DFT results

* bare (110) face of RuAl, surface Ru atom (bonded to 6 Al and 4 Ru, and to O and C of the adsorbate; 0.1 Å above the adsorbate-free surface's top heavy atom; one of 2 alike) beside reacted tricarbonyl(2,3-dimethylbutadiene)ruthenium (split into C8H10O2Ru (on Al and Ru) and CO (on Ru)), coverage 1.00 per nm²: r2SCAN on r2SCAN+rVV10 geometries (remark: other products may be lower) Ru Bader charge (ground state) -1.42 e, Bader charge of Ru with the core hole (hole charge included) -1.31 e, spread of the Ru 3d5/2 initial-state shifts across like atoms (highest minus lowest) 0.06 eV
* reaction Ru(tmm)(CO)3* → Ru(CH2C(CH)CH2)(CO)3* + H* on Ru(0001) precovered with 7.5 H per nm², 1.59 nm² cell, tmm: trimethylenemethane: rev-vdW-DF2 C-H bond length in the transition state (breaking bond) 1.58 angstrom, modulus of the imaginary harmonic frequency of the transition structure on a rigid slab 801 cm-1, transition-state net Bader charge of the adsorbate -0.84 e, ΔE_ZPE‡ for the forward reaction -0.14 eV
* EtI adsorbed on amorphous HfO2 with 6.7 OH per nm², coverage 0.84 per nm², intact: HSE06-D3//r2SCAN+rVV10 (remark: not checked against measurements; one small patch, and a learned potential made the glass) adsorbate binding energy Eb (more negative = stronger binding) -1.03 eV
* zinc-blende boron arsenide, Ga substitutional on B: r2SCAN with HSE06 band edges only stable charge state q 0.00 e
* a-Si4O5N2, reaction Si-O + H2O → Si-OH + H-O of one molecule with one Si-O bond, at one 1.61 Å bond picked as typical, with the attacked Si bonded to 3 O and 1 N, and the leaving O to 2 Si at an angle of 149° to the bond: rev-vdW-DF2 on r2SCAN+rVV10 geometries (remark: not checked against measurements; a learned potential made the glass) ΔE(free molecule + empty glass → pre-reaction complex) -0.02 eV
* hafnium-doped rocksalt GaN, dopant site fraction 18.8%, compensating cation-vacancy site fraction 6.25%, stress-free, one quasi-random Ga36Hf9N48 cell: LDA (remark: the same calculation in r2SCAN+rVV10 missed its lab check) energy referenced to the wurtzite polymorph 393.3 meV per formula unit
* clean molybdenum (110) surface, ordered monolayer of the alcohol C12H26O (R-OH → RO* + ½ H2, R = dodecyl): optB88-vdW on rev-vdW-DF2 geometries (remark: not checked against measurements; a small difference, which magnifies errors) reaction energy per additional molecule as coverage goes from 3.58 to 4.09 nm⁻² (negative if favourable) -2.8 eV, reaction energy per additional molecule as coverage goes from 4.09 to 4.77 nm⁻² (negative if favourable) -2.5 eV
* the gas-phase dissociation PdS → Pd + S: r2SCAN-D4//ωB97X-D3(BJ) (remark: not checked against measurements) 0 K bond dissociation energy 3.33 eV
* an isolated pair of neutral Cl and Ir atoms, lowest electronic state found, relative to the separate atoms: scalar-relativistic LDA (remark: not checked against measurements) pair potential V(r) at r = 0.3 Å 7598.7 eV, pair potential V(r) at r = 0.35 Å 5088.8 eV, pair potential V(r) at r = 0.4 Å 3518.1 eV, pair potential V(r) at r = 0.45 Å 2479.1 eV, pair potential V(r) at r = 0.5 Å 1783.6 eV, pair potential V(r) at r = 0.6 Å 985.4 eV
* amorphous mixed oxide of indium, gallium and zinc in the atomic proportions 4:1:1, O atom (bonded to 4 In and 1 Zn at 2.02 to 2.46 Å), defect-free, quenched sample 3: r2SCAN with semicore states (remark: such values missed their lab check; a learned potential made the glass; the sign means little, as η is near 1) oxygen-17 quadrupolar coupling C_Q 0.87 MHz
* interstitial O at the coincidence interface of Si-terminated CoSi2(111) with N-terminated wurtzite AlN(000-1), one solute atom per 1.10 nm², matched at 9:13 surface cells, rotated by 13.9°, AlN strained by 0.7% and 0.7%: RPBE (remark: not checked against measurements; an idealized interface, with no sites tried inside the AlN; a lower, rearranged form isn't counted) minimum segregation energy over all sites, referenced to an interstitial site in bulk CoSi2 (negative = attractive) -1.96 eV
* Mg_Ni substitutional defect 4.4 Å beneath the Ni-terminated (100) surface of δ-Ni2Si, axes b < a < c: RPBE on rescaled rev-vdW-DF2 geometries (remark: the same calculation in rev-vdW-DF2 missed its lab check on pure metals; the clean slab may be magnetic) substitution energy ΔE_sub (Mg source: solid Mg, Ni sink: bulk ferromagnetic Ni) 0.95 eV
* IrI3⁻ + I dissociation channel of isolated IrI4⁻: ωB97M-V//ωB97X-D3(BJ) (remark: not checked against measurements; a ground state's spin is unsure) dissociation energy D_0 2.03 eV
* a free-standing (100) film of 6 cation layers cut from monoclinic (P21/c) Hf0.5Zr0.5O2, Hf and Zr in alternate planes, with 1 HCl taken up on each face per 27 Å² cell: one-shot HSE06 on r2SCAN+rVV10 orbitals and geometries (remark: not checked against measurements) γ_surf (mean of both faces, relative to the crystal and free HCl at 0 K) 0.7 J m⁻², energy above the monoclinic bulk (space group P21/c), with HCl referenced to the free molecule at 0 K 186.0 meV per cation, [E(slab + n HCl) − E(bare slab) − n E(HCl)]/n -1.826 eV
* amorphous mixed oxide of indium, gallium and zinc in the atomic proportions 3:1:1, O atom (bonded to 2 In and 2 Ga; to 2 In and 1 Ga without the defect; 3.57 Å from the defect) at interstitial H (charge -1; as H on metal; nearest metals Ga at 1.7 Å, In at 1.8 Å, Zn at 2.7 Å, In at 3.2 Å and In at 3.3 Å): r²SCAN (remark: such values missed their lab check; a learned potential made the glass; usually not the lowest form at this charge) oxygen-17 quadrupolar coupling C_Q 2.54 MHz, EFG tensor asymmetry 0.86
* isolated system of one neutral nitrogen atom and one neutral vanadium atom, lowest electronic state found, relative to the separate atoms: scalar-relativistic Hartree-Fock (remark: not checked against measurements) pair potential V(r) at r = 1.4 Å 1.820 eV
* prereaction complex for WCl5(g) + Si(NH2)4(g) → W(NH2)Cl4(g) + SiCl(NH2)3(g), doublet; second reactant: a molecular model of an amino group; surface modeled: silicon nitride: ωB97M-V//ωB97X-D3(BJ) (remark: not checked against measurements; strong spin-orbit coupling is left out) enthalpy relative to the separated reactants at 298 K -126.7 kJ mol⁻¹
* gas-phase reaction Hf(CH3O)(MeCp)2(CH3) + cyclo[NHSiH2NHSiH2] → Hf(NHSiH2NHSiH2CH3)(CH3O)(MeCp)2, second reactant: a molecular model of a silazane ring of two Si; surface modeled: silicon nitride: transition-state theory with Eckart tunneling on PW6B95-D3(BJ)//ωB97X-D3(BJ) (remark: not checked against measurements; a structure keeps a stray imaginary mode) log10 k at 100 °C (high-pressure limit, k in cm³ molecule⁻¹ s⁻¹) -24.5, log10 k at 200 °C (high-pressure limit, k in cm³ molecule⁻¹ s⁻¹) -22.9, log10 k at 300 °C (high-pressure limit, k in cm³ molecule⁻¹ s⁻¹) -21.8, log10 k at 400 °C (high-pressure limit, k in cm³ molecule⁻¹ s⁻¹) -21.0
* SiH2F* → SiHF* + H* on the Si-terminated NbSi2(10-12) surface: optB88-vdW//rev-vdW-DF2 (remark: not checked against measurements; the surface itself rearranges) reaction energy with each species adsorbed separately -0.37 eV
* single Cu adatom at an A-type step on Cu(111) with 50% Ge in the edge row, at every other site: PBEsol (remark: the added element's arrangement is assumed) step-foot site energy referenced to the terrace -0.684 eV
* the aqueous cleavage of the Si-N bond of Si(OH)3-NHSiH3 (a cluster model of silicon nitride) by F⁻, 1 further explicit water, etchant at 1 mol/L, associative path: DLPNO-CCSD(T)/CBS//B3LYP-D4 plus ωB97M-V/SMD solvation (remark: this method missed its lab check; the change with temperature is unreliable; with so few waters the separated reactants lie too high, so the etchant seems too reactive; ωB97M-V's Si-N barriers are far below those from measured etch rates) common logarithm of the transition-state theory (TST) rate per bond per second in 1 molar etchant at 80 °C 5.4
* interstitial S in the Ir(111) subsurface, 1.7 S atoms/nm², most stable site up to 2.15 Å deep: BEEF-vdW on rescaled rev-vdW-DF2 geometries (remark: the same calculation in rev-vdW-DF2 missed its lab check on pure metals; metastable, as a structure with a displaced host atom lies lower) E_abs(S) relative to gas-phase H2S minus H2 (negative = energetically favorable) 1.92 eV, E_rel with respect to S_ads 4.04 eV
* amorphous indium gallium oxide with an atomic In:Ga ratio of 3:1, nearest metal to an H on metal at interstitial H (charge -1): LAK on r2SCAN geometries (remark: such values missed their lab check, which had only other elements; a learned potential made the glass; some sites aren't minima in HSE06; some sites include a lasting rearrangement of the glass; most sites probably have a lower form) unsigned ¹¹⁵In QCC (C_Q), avg. of 13 In sites 231 MHz, smallest absolute ¹¹⁵In quadrupole coupling constant C_Q among 13 sites where the atom is In 87 MHz, highest absolute value of C_Q(¹¹⁵In) across 13 sites occupied by indium 526 MHz, 1σ scatter of absolute ¹¹⁵In C_Q values over 13 sites occupied by In 111 MHz, size of the quadrupole coupling C_Q of ¹¹⁵In (mean over the 4 sites where it's bonded to 4 O and 1 H) 325 MHz, size of the quadrupole coupling C_Q of ¹¹⁵In (mean over the 8 sites where it's bonded to 5 O and 1 H) 186 MHz
* gas-phase dissociative ionization e⁻ + Ru(allyl)Br(CO) → Ru(allyl)Br + CO⁺ + 2 e⁻: PBE0-D3(BJ)//ωB97X-D3(BJ) (remark: not checked against measurements) thermochemical reaction threshold ΔE(0 K) 16.09 eV
* amorphous mixed oxide of indium, gallium and zinc in the atomic proportions 2:1:1, O atom (bonded to 4 In; 2.95 Å from the defect) at an O vacancy holding two H (charge +2; as one H on metal and a hydroxyl; the missing O was bonded to 1 In, 1 Ga and 1 Zn; nearest metals Ga at 1.8 Å, Zn at 2.1 Å, In at 2.1 Å, Ga at 3.0 Å and Zn at 3.6 Å): r²SCAN (remark: not checked against measurements; a learned potential made the glass; includes a lasting rearrangement of the glass; without the cell's charged background, about 0.2 eV higher per unit of positive charge; with the core hole its sign may differ) O 1s XPS binding energy shift (initial-state approximation) referenced to the mean of all O sites in the defect-free film 0.01 eV, defect-induced initial-state shift in the O 1s binding energy of the same atom 0.13 eV
* am-InGaZnO4 with a surface OH concentration of 6.9 per nm², B atom (in B2H5; bonded to 3 H and B, and to O of the surface) of reacted B2H6 (split into B2H5 (on O) and H (on Ga)), coverage 0.86 per nm²: r2SCAN on r2SCAN+rVV10 geometries (remark: one small patch, and a learned potential made the glass; the surface is metastable, as it has a lower form; other products may be lower) B Bader charge (ground state) 2.04 e, Bader charge of B with the core hole (hole charge included) 0.75 e, adsorbate Bader electron gain in the core-hole state (overstates charge transfer) 0.52
* gaseous BCl2(NSi2H6)⁺, doublet, cation of: dichloro(disilylamino)borane: ωB97X-D3(BJ) distance from the boron centre to a ligand chlorine atom 1.715 angstrom, R_B–N 1.477 angstrom, θ(Cl–B–Cl) 127 °, Cl–B–N angle 117 °
* gallium(III) arsenide, H at an interstitial site, charge -1, no free-carrier scattering: HSE06 (partly with r2SCAN force constants) + T-matrix and Boltzmann transport (remark: the same calculation in r2SCAN missed its lab check on dopants that give free carriers; the defect's scattering is probably a little low; from a small supercell, whose images affect the defect strongly) concentration of defects at which the phonon thermal conductivity at 300 K falls by 10% 7.9e+18 cm^-3, concentration of defects at which the phonon thermal conductivity at 300 K falls by 50% 1.4e+20 cm^-3
* one added water molecule (whole or as two hydroxyls) in amorphous Ga-Zn oxide (Ga:Zn = 2:1), at a site beside a void where it rests at charge 0 as two hydroxyls, with O bonded to Ga at 1.87 Å, Zn at 2.12 Å, and O bonded to Ga at 1.92 Å, Zn at 2.05 Å, Zn at 2.16 Å, Fermi level at the conduction band minimum, against water vapour: HSE06 (remark: a learned potential made the glass; not checked against measurements, and a related check on crystals missed; without dispersion; one site in one model; includes a lasting rearrangement of the glass) defect formation energy E^f[X^q] for q = 0 -0.85 eV
* Si0.5Ge0.5(100)-(2×1), with one F on each dimer atom, etch step (*Si)GeF3 + H(g) → *Si• + GeHF3(g) (H• breaking the last Ge-Si back bond, from the Ge side; once the site has reacted with 2 F2), at a site where one Ge atom starts bonded to F at 1.70, F at 1.74, F at 1.75, Si at 2.38 Å, 1.22 nm² cell: r2SCAN+rVV10 (remark: one random arrangement of the alloy) zero-point energy correction to the pre-reaction adsorption energy 0.02 eV, ΔZPE of reaction (separated reactants → separated products) 0.18 eV
* the gas-phase dissociation RuCpMe → RuCp + CH3: ωB97M-V//ωB97X-D3(BJ) (remark: not checked against measurements) 0 K bond dissociation energy 2.88 eV
* 3C-silicon carbide, Co substitutional on Si, in its lowest form at each charge: r²SCAN (remark: the spin is unsure; not checked against measurements) lowest diagonal component of the elastic dipole tensor in its principal axes, for charge state -1 and a Fermi level at the valence band edge (positive if it swells the crystal) 4.0 eV, elastic dipole tensor, middle principal component, q = -1, EF at VBM, positive if the defect expands the lattice 4.0 eV, P1 in the -1 charge state for EF = Ev (elastic dipole principal values ordered P1 ≥ P2 ≥ P3, positive for dilatation of the crystal) 6.3 eV